Simulation summary

We ran PBEsol on strontium incorporated on the rubidium sublattice in RbTe (Pbam) (1/16 substitution) and found that its ΔE_sub is -0.47 eV.
When the (010) surface of Mg2C3 (magnesium sesquicarbide) (C2/m) (7.0 Å slab) is calculated with HSE03, the calculated direct gap Eg,dir is 2.298 eV.